DFT results

LDA run on In2TeSe (space group Cm), sheet, layer count 1 (remark: doubtful) finished: E_vac − E_CBM = 4.3 eV
PBE run on Ge3Si13 (space group Pm), neutral point defect Ge(Si) (site 12 of 13), 32-atom supercell, Si-rich conditions finished: formation energy E_f = 0.0 eV
r2SCAN run on Hf2TiC3(010) (space group Immm), film thickness 4.5 Å (remark: doubtful) finished: work function φ = 3.1 eV
LDA run on SrAg2As2 (space group P4/nmm), (100) surface, 11.0 Å film finished: calculated band-gap energy = 0.0 eV
PBE run on CdTlIn3As4Se (space group R3m) finished: formation energy = -0.2 eV/atom
SevenNet-0 (machine-learned potential) run on CdAlGaS4 (space group C2) finished: mixing enthalpy with respect to I-4 CdGa2S4 and I-4 CdAl2S4 = 0.654 meV per atom
r2SCAN run on Si3CGe2 (space group Cm), As substituting for Ge (site 4 of 4), 25% As finished: lattice constant a = 13.50 Å, b = 3.674 Å, c lattice constant = 8.526 Å, mean distance between the dopant and its 4 nearest neighbours = 2.402 Å, change in average atomic volume = 0.429 %
PET-OMAD-S (machine-learned potential) run on In2Al2AsSb3 (space group R3m), Cd substituting for In (site 1 of 2), 1 in 8 finished: substitution energy E_sub = 0.4 eV
PBE run on zinc-blende AlP (space group F-43m), (110) surface, 3.9 Å film finished: IP = 6.1 eV
LDA run on Li2HgI4 (space group P-42m), neutral Li vacancy, 28-atom cell, from the pure elements (remark: doubtful: it includes the strain energy of another functional's geometry) finished: formation energy E_f = 3.4 eV
LDA run on AgInS2(11-20) (space group R-3m), film thickness 7.6 Å finished: calculated band-gap energy = 2.4 eV; vs expt.: bulk AgInS2 (chalcopyrite, I-42d): band gap 1.87 eV (direct)
PBEsol run on GaAl3As2SbP (space group Pm), neutral point defect As(i), supercell of 32 atoms (remark: doubtful) finished: net μ_spin per cell = 0.330 μ_B, maximum site-projected spin moment = 0.074 μ_B
PBEsol+D3 run on rutile-type CaBr2(001), film thickness 11.0 Å (remark: doubtful: it includes the strain energy of another functional's geometry) finished: surface energy γ = 0.4 J m-2
HSE06 run on In2WO6(001) (space group P4_2/mnm), film thickness 4.8 Å finished: IP = 6.0 eV
PBE0@PBE run on YAlO3 (space group R-3c), (11-20) surface, 10.6 Å film finished: IP = 8.1 eV
WC run on SnSiGe2 (space group P3m1) finished: calculated band-gap energy = 0.0 eV
r2SCAN run on Hf3S2Se2Te2, sheet (remark: doubtful) finished: density of states within about 0.4 eV of the Fermi energy = 0.123 states/eV per atom
PBE run on MnFePtNi9 (space group P4mm) finished: ρ = 9.953 g/cm^3, average nearest-neighbor distance = 2.513 Å, lattice constant a = 3.593 Å, c lattice constant = 10.78 Å, average nearest-neighbor distance around Fe (CN = 12) = 2.509 Å, average nearest-neighbor distance around Mn (CN = 12) = 2.536 Å
PBEsol run on GaBi, (110) film, slab thickness of about 11 Å finished: lattice constant a = 4.478 Å, b = 6.334 Å, average nearest-neighbor distance = 2.728 Å, separation of the outermost nuclei along the surface normal = 9.470 Å
LDA run on Mg10CdPb (space group P-62m) finished: density of states within about 0.4 eV of the Fermi energy = 0.380 states/eV per atom
HSE06@PBE run on alpha-quartz GeO2 (space group P3_221) finished: calculated widest DOS gap near the Fermi level E_F = 5.045 eV, calculated HOMO-LUMO gap = 5.045 eV; vs expt.: band gap 6.6 eV (hexagonal, quartz type)
LDA run on InSb, (100) film, thickness ~12 Å, P replacing the outermost Sb atoms finished: density of states within about 0.2 eV of the Fermi energy = 0.508 states/eV per atom
PBE run on MgSiO3(100) (space group C2/m), film thickness 15.6 Å finished: calculated band-gap energy = 3.2 eV; vs expt.: bulk MgSiO3 (enstatite, Pbca): band gap 8.8 eV (300 K, normal-incidence specular reflectance)
PBEsol run on wurtzite GaP (space group P63mc), (11-20) surface, 15.3 Å film finished: IP = 5.3 eV; vs expt.: GaP (F-43m): ionisation energy 6.01 eV
LAK run on SnBiSbTe4, neutral point defect V(Te) (next to 3 Sb and 3 Sn) in a sheet, supercell of 28 atoms finished: E_vac − E_CBM = 3.9 eV
HSE06 run on MgCdCl4 (space group C2/m), sheet, 2 layers finished: E_vac − E_CBM = 3.3 eV
PBE run on Sc9Al6CN14 (space group C2/m) (remark: doubtful: the moment doesn't fit the electron count, so bands are partly filled on this k-mesh) finished: calculated widest DOS gap near the Fermi level E_F = 0.363 eV, calculated HOMO-LUMO gap = 0.000 eV
SevenNet-0 (machine-learned potential) run on Na3Li2ReO6 (space group C2) finished: bulk modulus K = 61 GPa
WC run on Bi2InSbTe6, neutral point defect V(Te) (site 4 of 6) in a sheet, supercell of 20 atoms finished: work function φ = 4.4 eV
PBE run on VNiP (space group F-43m) finished: density of states within about 0.2 eV of the Fermi energy = 0.816 states/eV per atom, mean Fermi velocity ⟨v_F⟩ = 1.706 10⁵ m/s, degree of spin polarisation around E_F = 64.25 %, maximum site-projected spin moment = 1.663 μ_B
PBE run on AlB2-type CaGa2(11-20) (space group P6/mmm), film thickness 8.6 Å finished: calculated band-gap energy = 0.0 eV
PBEsol run on Mg3Au, (0001) film, slab thickness of about 13 Å finished: density of states within about 0.2 eV of the Fermi energy = 0.339 states/eV per atom